Calculated properties

| Formula | Space group | Functional | Result |
|---|---|---|---|
| Hf3Ti2Al4 | #12 | DFT-r2SCAN | ρλ along the worst axis 37.9 ×10⁻¹⁶ Ω m² |
| NiPtZnAl | P4mm | DFT-r2SCAN | N_3d(EF) of Ni in states/(eV·Ni atom) 0.57; N_5d(EF) of Pt in states/(eV·Pt atom) 0.28; N_3d(EF) of Zn in states/(eV·Zn atom) 0.009; N_3p(EF) of Al in states/(eV·Al atom) 0.26 |
| Cs2PdBr3Cl | #38 | r²SCAN+rVV10 | minimum Pd–Cl interatomic distance 2.34 Å; minimum Pd–Br interatomic distance 2.44 Å; minimum Cs–Cl interatomic distance 3.49 Å |
| ScNi7 | #225 | DFT-r2SCAN | V/N 11.4 Å³/atom |
| Y8PTe4S3 | #166 | r²SCAN+rVV10 | imaginary part of the interband dielectric function at 0.5 eV 57; imaginary part of the interband dielectric function at 0.75 eV 50; imaginary part of the interband dielectric function at 1 eV 14; imaginary part of the interband dielectric function at 1.25 eV 6.8; imaginary part of the interband dielectric function at 1.5 eV 6.2; imaginary part of the interband dielectric function at 2 eV 13 |
| KV5Se8 | Cm | r²SCAN shifted to the HSE06 gap | principal refractive index at 589 nm (axis nearly normal to the ab plane) 2.86; refractive index along the b axis at 589 nm 3.12; refractive index at 589 nm in a direction 5° from the a axis 3.20 |
| orthorhombic platinum dibismuthide | - | r²SCAN+rVV10 | platinum 5d occupation number per atom 9.0; occupied Pt 5d band center relative to the Fermi level -3.64 eV; bismuth 6s occupation number per atom 1.8; occupied Bi 6s band center relative to the Fermi level -11.10 eV; bismuth 6p occupation number per atom 3.1; occupied Bi 6p band center relative to the Fermi level -3.16 eV |
| Ta12Sn3Sb | Pmmm | DFT-r2SCAN | Drude plasma frequency 3.29 eV; rms band velocity at the Fermi level 2.70 ×10⁵ m/s; electrical resistivity times electron MFP 14.4 ×10⁻¹⁶ Ω m²; minimum plasma frequency 3.25 eV; largest intraband plasma frequency 3.34 eV; resistivity scaling figure of merit ρλ for the best axis 14.0 ×10⁻¹⁶ Ω m² |
| Ag2RuF6 | #128 | DFT-r2SCAN | formation energy from the elements -1.64 eV/atom |
| barium disulfate (BaS2O7) | #2 | DFT-r2SCAN | C24 -19.8 GPa; C25 0.9 GPa; C26 -0.9 GPa; C34 -13.8 GPa; C35 0.4 GPa; C36 -1.9 GPa |
| C13H10AgF3N4O3S | #2 | r²SCAN+rVV10 | avg. Bader charge (F) -0.68 e |
| BaLaAg2 | Pmn21 | DFT-r2SCAN | Ba-site Vzz -7.03 ×10²¹ V/m²; asymmetry parameter η of the Ba EFG tensor 0.78; magnitude of the Ba quadrupole coupling constant 40.1 MHz; frequency of the uppermost Ba NQR line 22.0 MHz; La-site Vzz 9.17 ×10²¹ V/m²; asymmetry parameter η of the La EFG tensor 0.04 |